[PBEsol ΔSCF on HSE06 geometries] SiO2 on Si0.75Ge0.25(001) strained to Si, Si atom (bonded to 1 H at 1.48 Å, 2 O at 1.63 to 1.64 Å and 1 Si at 2.36 Å; bonded to the added H; 0.1 Å into the Si0.75Ge0.25 from the interface) at interstitial H (charge 0; spin moment 1 μB; 0.9 Å into the amorphous SiO2 from the interface) in a stack (remark: atoms' shifts narrowly missed their lab check; one small model of the interface; the alloy is an ordered stand-in; the mean of any spin-split line; the frozen core made Si's shifts 12% too large in test molecules): Si 2p binding energy shift with respect to the same atom without the defect = 0.11 eV
[r2SCAN ΔSCF] 3C-gallium(III) phosphide, Si_Ga-Mg_Ga associate, charge 0, atom: Si with 4 P at 2.24 to 2.29 Å, part of the defect (remark: such values missed their lab check; one k-point can split like atoms by about 0.3 eV; the frozen core may make Si's shifts 10 to 20% too large): Si 2p XPS chemical shift vs. Si on the Ga site (q = +1) = -0.33 eV, initial-state contribution to the Si 2p core-level shift relative to substitutional Si on the Ga site in charge state +1 = -0.35 eV, final-state component of the Si 2p CLS (vs. Si_Ga with q = +1) = 0.02 eV
[HSE06 ΔSCF] coherent Si0.5Ge0.5/Si(001) heterostructure with Si0.5Ge0.5 strained to the substrate, Si atom (bonded to 2 Si at 2.35 to 2.61 Å and 2 Ge at 2.40 to 2.48 Å; 2.0 Å from the defect's centre; 4.6 Å into the Si0.5Ge0.5 from the interface) at a Si vacancy (charge -2; 3.5 Å into the Si0.5Ge0.5 from the interface) in a stack (remark: atoms' shifts narrowly missed their lab check; one small model of the interface; the frozen core made Si's shifts 12% too large in test molecules): Si 2p binding energy shift with respect to the same atom without the defect = -0.70 eV
[PBEsol ΔSCF on HSE06 geometries] model 3 of the SiO2/Si(001) interface, Si atom (bonded to 1 H at 1.69 Å and 4 Si at 2.34 to 2.49 Å; bonded to the added H; 7.8 Å into the Si from the other interface) at interstitial H (charge -1; 8.9 Å into the Si from the interface) in a stack (remark: atoms' shifts narrowly missed their lab check; one small model of the interface; the frozen core made Si's shifts 12% too large in test molecules): Si 2p binding energy shift with respect to the average in the interior of defect-free silicon = -0.42 eV, initial-state term of the Si 2p XPS chemical shift, measured from the mean peak position within the Si layer of the defect-free model = -0.44 eV, final-state contribution to the Si 2p core-level shift relative to the mean line inside defect-free Si = 0.02 eV
[PBEsol ΔSCF on HSE06 geometries] amorphous InGaZnO4 capped with amorphous SiO2 (model no. 2), Si atom (bonded to 4 O at 1.60 to 1.64 Å; 2.8 Å from the defect's centre; 3.6 Å into the amorphous SiO2 from the interface) at an O vacancy (charge 0; 2.9 Å into the amorphous SiO2 from the interface) in a stack (remark: atoms' shifts narrowly missed their lab check; one small model of the interface; includes a wider rearrangement of the stack; atoms move off their sites; the carrier is trapped on other atoms nearby; the frozen core made Si's shifts 12% too large in test molecules): Si 2p binding energy shift with respect to the same atom without the defect = -0.08 eV, ΔE_B^initial(Si 2p) vs. the same atom without the defect = -0.06 eV, Si 2p ΔBE, final-state part (with defect minus without, same atom) = -0.02 eV
[PBEsol ΔSCF on HSE06 geometries] nitrided SiO2 layer on the basal faces of 4H-SiC, Si atom (bonded to 1 H at 1.48 Å and 3 C at 1.87 to 1.88 Å; bonded to the added H; 0.8 Å into the 4H-SiC from the interface at the Si face (0001) of 4H-SiC) at interstitial H (charge -1; 0.7 Å into the amorphous SiO2 from the interface at the Si face (0001) of 4H-SiC) in a stack (remark: atoms' shifts narrowly missed their lab check; one small model of the interface; the frozen core made Si's shifts 12% too large in test molecules): Si 2p binding energy shift with respect to the same atom without the defect = -0.61 eV, ΔE_B^initial(Si 2p) vs. the same atom without the defect = -0.82 eV, Si 2p ΔBE, final-state part (with defect minus without, same atom) = 0.21 eV
[r2SCAN ΔSCF] 4H-SiC in P63mc, S on C's site next to Si on C's site, 4H polytype, charge 0, on the C site with 4 Si at 1.88 to 1.90 Å and the C site with 4 Si at 1.89 Å, atom: Si with 4 Si at 2.14 to 2.16 Å, part of the defect (remark: such values missed their lab check; the frozen core may make Si's shifts 10 to 20% too large): Si 2p core-level shift with respect to the site-averaged pristine bulk value = -2.82 eV, initial-state Si 2p binding-energy shift with respect to the Si site average in the pristine crystal = -2.52 eV, core-hole screening component of the Si 2p XPS chemical shift with respect to the mean over silicon sites in the defect-free crystal = -0.30 eV
[HSE06 ΔSCF] Si3N4/GaN (polar faces), Si atom (bonded to 3 N at 1.75 to 1.83 Å and 1 Si at 2.57 Å; 1.3 Å from the defect's centre; 3.3 Å into the amorphous Si3N4 from the interface at the N face (000-1) of GaN) at an N vacancy (charge +1; 4.0 Å into the amorphous Si3N4 from the interface at the N face (000-1) of GaN) in a stack (remark: atoms' shifts narrowly missed their lab check; one small model of the interface; the frozen core made Si's shifts 12% too large in test molecules): Si 2p binding energy shift relative to the average inside the defect-free amorphous Si3N4 = -0.45 eV
[r2SCAN ΔSCF on HSE06 geometries] HfO2/SiO2 on Si(001), Si atom (bonded to 4 Si at 2.34 to 2.38 Å; 2.7 Å from the defect's centre; 1.8 Å into the Si from the Si/SiO2 interface at the channel's upper face) at interstitial H (charge -1; 0.9 Å into the Si from the Si/SiO2 interface at the channel's upper face) in a stack (remark: atoms' shifts narrowly missed their lab check; one small model of the interface; the frozen core made Si's shifts 12% too large in test molecules): Si 2p binding energy shift with respect to the average in the interior of defect-free silicon = -0.86 eV
[r2SCAN ΔSCF on HSE06 geometries] Si4O5N2/Si(001) interface, Si atom (bonded to 1 O at 1.68 Å and 3 Si at 2.33 to 2.44 Å; bonded to the added O; 0.9 Å into the Si from the interface) at a Si dangling bond (backed by three Si, a model of the Pb1 centre) with added O (charge +1; 0.5 Å into the Si from the interface) in a stack (remark: atoms' shifts narrowly missed their lab check; one small model of the interface; the frozen core made Si's shifts 12% too large in test molecules): Si 2p binding energy shift with respect to the same atom without the defect = 1.54 eV
[PBEsol ΔSCF on HSE06 geometries] SiO2 on (1-100) GaN, Si atom (bonded to 3 O at 1.57 to 1.85 Å and 1 N at 1.79 Å; 2.2 Å from the defect's centre; 0.7 Å into the amorphous SiO2 from the interface) at an O vacancy (charge +2; 1.4 Å into the amorphous SiO2 from the interface) in a stack (remark: atoms' shifts narrowly missed their lab check; one small model of the interface; the frozen core made Si's shifts 12% too large in test molecules; not converged with the cell's size): Si 2p binding energy shift relative to the average inside the defect-free amorphous SiO2 = 1.14 eV, initial-state component of the Si 2p binding-energy shift, referenced to the average peak position inside the pristine a-SiO2 = 1.99 eV